Simulation summary

formula, symmetry, case, functional, remark, result
Ag2HgGeTe2S2, Fmm2, conduction electrons, HSE06 + SOC, -, thermopower S with 1e+18 carriers/cm³ at 300 K -231 uV/K; thermopower S with 1e+19 carriers/cm³ at 300 K -79 uV/K; thermopower S with 1e+20 carriers/cm³ at 300 K -43 uV/K
Pb3TiO6, Cmc2_1, hole transport, HSE06 + SOC, -, thermopower S with 1e+18 carriers/cm³ at 300 K 630 uV/K; thermopower S with 1e+19 carriers/cm³ at 300 K 431 uV/K; thermopower S with 1e+20 carriers/cm³ at 300 K 234 uV/K; thermopower S with 1e+21 carriers/cm³ at 300 K 58 uV/K
Cs2PoBr6, Fm-3m, conduction electrons, r²SCAN + SOC, -, thermopower S with 1e+18 carriers/cm³ at 300 K -565 uV/K; thermopower S with 1e+19 carriers/cm³ at 300 K -372 uV/K; thermopower S with 1e+20 carriers/cm³ at 300 K -209 uV/K; thermopower S with 1e+21 carriers/cm³ at 300 K -73 uV/K
BiIn2S4, Imma, conduction electrons, r²SCAN + SOC, "The undoped crystal's own electrons and holes change the coefficient by 10 μV/K or more up to 10²¹ per cm³ at 300 K, up to 10²¹ at 600 K and up to 10²¹ at 900 K, and the second set's often at heavier doping and lower temperature too. Those values hang on the overlap, and on giving electrons and holes the same relaxation time. r2SCAN can close a real gap. HSE06 gives these bands no gap", thermopower S with 1e+18 carriers/cm³ at 300 K -3 uV/K; thermopower S with 1e+19 carriers/cm³ at 300 K -3 uV/K; thermopower S with 1e+20 carriers/cm³ at 300 K -3 uV/K; thermopower S with 1e+21 carriers/cm³ at 300 K -1 uV/K